DFT results

formula, space group, theory, remark, DOS within ~0.2 eV of EF [states/eV per atom]
Mo2TiSe6, C2/m, rVV10, doubtful, 0.311